Computed values

the initial complex formed between RhH(PF3)3 and HI in the gas phase before the oxidative-addition step that yields RhH2I(PF3)3 (multiplicity: singlet) was studied in ωB97X-D3(BJ), where its relative entropy at 298 K and 1 bar (vs. separated reactants) equals -136.4 J/(mol K) and its Hirshfeld partial charge summed over the first reactant's atoms equals -0.18 e.
Within LC-ωPBE-D3(BJ)/SMD//B3LYP-D4 with no outer waters, the aqueous conversion of [Y(C3H2O4)2(H2O)5]⁻ (square antiprismatic, singlet, ligand bound by 3 carboxyl O) to [Y(C3H2O4)2(H2O)4]⁻ (dodecahedral, singlet, ligand bound by 4 carboxyl O) (balanced by liquid water; ligand, in any protonation state: malonate) (remark: not checked against measurements) is found to have a ΔG° at 25 °C of -7.2 kJ mol⁻¹.
Within r²SCAN, a Ga atom (bonded to 5 O; 2.54 Å from the defect) at interstitial H (charge -1; as a hydroxyl; nearest metals Ga at 2.5 Å, In at 2.6 Å, In at 2.7 Å, Ga at 2.8 Å and In at 3.5 Å) in amorphous In-Ga oxide (In:Ga = 2:1) (remark: not checked against measurements; a learned potential made the glass; it may ionize in a larger cell; metals trap two of the electrons, and in HSE06 such forms are almost never as stable as charge +1; without the cell's charged background, about 0.2 eV higher per unit of positive charge; with the core hole its sign may differ) is found to have an initial-state Ga 1s binding energy relative to the average for gallium in the defect-free film of -0.41 eV and a Ga 1s binding energy shift in the initial-state approximation, relative to the same atom without the defect of -0.21 eV.
Within rev-vdW-DF2, the reaction AlH(Me-amd)* → AlH* + Me-amd* on Al/Cu-terminated θ-CuAl2(101) (Me-amd: N,N'-dimethylacetamidinate) (remark: this method puts whole depositions too far uphill) is found to have an energy of reaction with all species adsorbed separately of 0.29 eV.
Within ωB97X-D3(BJ), the vapor-phase conversion of Rh(CH2CHCH2)3 and GeH4 into RhH(CH2CHCH2)2 and GeH3CH2CHCH2 by exchange of ligands is found to have a length of the reacting Rh–C bond in the first reactant of 2.13 Å, a first-reactant Mayer bond order for the Rh–C bond that undergoes reaction of 1.77, a Rh Hirshfeld charge (first reactant) of 0.39 e, a Ge–H interatomic distance for the bond undergoing reaction in the second reactant of 1.53 Å, a Ge–H Mayer bond order in the second reactant (reacting bond) of 0.96 and a Ge Hirshfeld charge (reactant 2) of 0.24 e.
Within r²SCAN, an extra Zn atom in amorphous SiBCN with 8% H (charge 0, mean over cells' lowest sites) (remark: not checked against measurements; the glass is a bond-switching model; the guest binds to a flaw of the glass in some cells; the glass settled further in some cells) is found to have an incorporation energy with respect to bulk Zn of -1.02 eV and a solution energy (atomic Zn reference) of -2.49 eV.
A Cl atom (bonded to Si; one of 2 alike) of intact adsorbed SiCl2 on amorphous HfO2 surface with OH at an areal density of 6.7 nm⁻² (adsorbed at a surface density of 0.84 × 10¹⁴ per cm²) was studied in PBEsol ΔSCF on r²SCAN+rVV10 geometries (remark: its lab check passed, but had no case like this; one small patch, and a learned potential made the glass; a bond of the surface opens), where its BE(Cl 2p3/2) relative to E_vac of the surface prior to adsorption (single-line experimental calibration) equals 202.94 eV.
Within r²SCAN, the Si_In–Mg_In pair in bixbyite indium(III) oxide (Ia-3, #206) (charge 0, C1 symmetry, local vibrational mode: the highest of 6 found about its light atoms, mainly a stretch of O-Si) (remark: its lab check passed, but had no case like this; the structure may be metastable in r2SCAN; further local modes may be missing) is found to have a ²⁸Si→³⁰Si isotope shift of the harmonic frequency for the defect's Si atom of -12.5 cm-1 and a Δω_harm (¹⁶O → ¹⁸O at an O site 1.67 Å from the defect Si) of -12.4 cm-1.
the gas-phase protolysis GaFI2 + HI → GaI3 + HF was studied in CCSD(T)//ωB97X-D3(BJ) (remark: the same calculation in ωB97M-V missed its lab check on activation energies; its basis overbinds saddles with such heavy atoms, so the barrier is probably too low), where its activation enthalpy at 298 K relative to the separated reactants on the singlet surface equals -11.5 kJ mol⁻¹.
An O atom (bonded to 2 In and 2 Zn; 2.46 Å from the defect) at an O vacancy (charge +2; the missing O was bonded to 1 In and 3 Zn; nearest metals Zn at 2.2 Å, In at 2.2 Å, Zn at 2.3 Å, Zn at 2.3 Å and In at 2.8 Å) in amorphous In-Ga-Zn oxide (In:Ga:Zn = 5:1:3) was studied in r²SCAN (remark: not checked against measurements; a learned potential made the glass; without the cell's charged background, about 0.2 eV higher per unit of positive charge; with the core hole its sign may differ), where its initial-state O 1s binding energy relative to the average for oxygen in the defect-free film equals 0.14 eV and its O 1s binding energy shift in the initial-state approximation, relative to the same atom without the defect equals 0.40 eV.
Within rev-vdW-DF2, the reaction Mo(C6H6)* → Mo(cyclo[CCHCHCHCHCH])* + H* on Si-terminated Mo3Si(110) precovered with 17.7 Si per nm² (supercell area of 1.35 nm²) (remark: this method missed its lab check on clean surfaces' barriers; the surface itself rearranges; the layer rearranges into a lower form than its reference; the barrier may be far too high, as the path may not begin at the reactant's lowest pose; the search may have missed a lower arrangement of the layer; the barrier may be too low, as DFT didn't follow the whole path) is found to have a reverse activation energy relative to the separately adsorbed products of 1.71 eV.
Within RPBE, In at the Σ13 (431)[-111] symmetric tilt grain boundary in fcc Cu (areal solute density 1/0.98 nm⁻²) (remark: the same calculation in r2SCAN missed its lab check) is found to have a ΔE_seg for the most stable segregation site, bulk Cu substitutional reference (negative = attractive) of -0.78 eV.
A Ga atom (bonded to 4 O at 1.81 to 1.85 Å) in amorphous InGaO_x (In/Ga = 1/5) (non-defective cell, melt-quench realization 8) was studied in HSE06 on r²SCAN geometries (remark: such values missed their lab check; a learned potential made the glass; the sign means little, as η is near 1), where its ⁷¹Ga quadrupole coupling constant (C_Q) equals 6.4 MHz.
Within rev-vdW-DF2, the reaction CH3CHC* → CH2CHC* + H* on Al-terminated Ni2Al3(10-11) is found to have a C–H distance in the transition state, breaking bond of 1.55 Å, an abs(ν_imag) at the TS, rigid slab of 1086 cm-1, a net charge on the adsorbate at the saddle point (Bader partitioning) of -2.78 e and a ZPE(TS) − ZPE(reactant state) of -0.17 eV.
Within DD-PBE0 on HSE06 geometries, Be on Al's site next to Ge on Al's site in wurtzite AlN (P63mc) (charge +1, spin 1/2, about C1 symmetry, nucleus: Al with 4 N at 1.86 to 1.90 Å, 1.88 Å from the atom with the most spin) is found to have a ²⁷Al nuclear quadrupole coupling constant (NQCC) of -4.01 MHz and a spin density integrated over the atom's Voronoi cell of -0.001 electrons.
indium nitride (P6_3mc, #186) (wurtzite phase, under pure shear stress on the (10-10) plane in the [-12-10] direction) was studied in RPBE (remark: not checked against measurements), where its engineering shear strain γ at the ideal shear strength equals 24.5 %.